* CaCO3 (Ama2): GW (G₀W₀@PBE) calculated band gap 7.29 eV
* SnSSe, nanosheet, in-plane εxx = εyy = -2%: HSE06@PBE (remark: doubtful) E_vac − E_VBM 6.51 eV
* CaH4As2O8 (P-1): HSE06@PBE calculated lowest direct band-gap energy E_dir 5.752 eV
* Ga2In2P3Sb (Pm, No. 6): SevenNet-0 (machine-learned potential) minimum optical phonon frequency ω_min at the Γ point (imaginary modes negative) 41.03 cm^-1
* Sn (Fm-3m): PET-OMat-S (machine-learned potential) Voigt–Reuss–Hill shear modulus 7.53 GPa, isotropic Young's modulus in the Voigt–Reuss–Hill (VRH) scheme 21.45 GPa, C11 51.77 GPa, C12 44.04 GPa, C44 11.76 GPa; vs observed: Sn (I41/amd): shear modulus 17.2 GPa; Sn (tetragonal, I41/amd): Young's modulus 49.9 GPa
* intermetallic HgBi2 (P6/mmm, No. 191): DFT (LDA) minimum optical phonon frequency ω_min at the Γ point (imaginary modes negative) 17.02 cm^-1
* tetragonal ZrOS (P4/nmm), +2% uniaxial strain along [110]: DFT-PBEsol directional harmonic mean hole mass ⟨1/mh*⟩⁻¹ 0.477 m0, total energy per atom referenced to zero strain 4.070 meV per atom, stress along the uniaxial loading direction (positive for tension) 4.915 GPa
* PbGe3Se4 (Pm, No. 6): optB88-vdW ΔEf -0.36 eV/atom
* AlGa2AsSb2 (P3m1, No. 156): DFT-PBEsol ΔEf -0.19 eV/atom
* SnTi3O8 (tin titanium oxide) (P-4, No. 81): DFT-PBEsol cell volume per atom 24.1 Å3/atom
* intermetallic Zr6Mn7Al16 (Fm-3m, No. 225): DFT-PBE ΔEf -0.36 eV/atom
* ordered Sn0.5Si0.5O2 (Cmmm, No. 65): GW (G₀W₀@PBE) calculated band gap 3.69 eV
* LiYTe2 (R-3m): DFT (LDA) K0 40 GPa
* AlBNAs (R3m), -0.75% biaxial strain in the (0001) plane: DFT-PBEsol (remark: without LO-TO splitting) highest-frequency Γ mode without LO–TO splitting 869 cm^-1
* intermetallic NiTi2 (Fm-3m, No. 225): vdW-DF2 ΔEf 0.02 eV/atom; vs observed: NiTi2 (Fd-3m): formation enthalpy -20 kcal/mol (298 K)
* 3R-MoSSe (R3m), +2% uniaxial strain along [11-20], other dimensions held: rev-vdW-DF2 directional harmonic mean hole mass ⟨1/mh*⟩⁻¹ 0.806 m0, total energy per atom referenced to zero strain 4.481 meV per atom, stress along the uniaxial loading direction (positive for tension) 3.618 GPa
* B2 ScRu (Pm-3m), -3.6% uniaxial strain along [001]: DFT-PBEsol minimum optical phonon frequency ω_min at the Γ point (imaginary modes negative) 223.4 cm^-1
* Co3Pd2Ni2 (R3m): PET-OMat-S (machine-learned potential) minimum optical phonon frequency ω_min at the Γ point (imaginary modes negative) 52.50 cm^-1
* Ba2ZrTiO6 (P4/mmm), +1.6% uniaxial strain along [110], other dimensions held: DFT-r2SCAN average nearest-neighbor distance 2.192 Å, distance from oxygen to the closest atom in its first coordination shell 1.944 Å, maximum first-shell O–neighbour separation r_max 2.141 Å
* CaSrTi2O6 (calcium strontium titanium oxide) (Pmm2, No. 25): DFT-PBE cell volume per atom 12.3 Å3/atom
* SnCdO2 (tin cadmium oxide) (P4mm, No. 99): DFT (LDA) (remark: doubtful: the average over energy may be far from the value at the Fermi level itself, and can even change the other way) DOS within ~0.4 eV of EF 0.306 states/eV per atom
* cubic TiCaO3 (Pm-3m, No. 221), at p = 6 GPa: DFT (LDA) average electron effective mass 0.49 m0
* LuScO3 (lutetium scandium oxide) (P3m1, No. 156): SevenNet-0 (machine-learned potential) minimum optical phonon frequency ω_min at the Γ point (imaginary modes negative) 133.6 cm^-1
* HfO2 (hafnium oxide) (P42/nmc, No. 137), -2% (110) biaxial strain: HSE06@PBE calculated band gap 6.33 eV; vs observed: HfO2 (phase not stated): band gap 6.0 eV (gate oxide)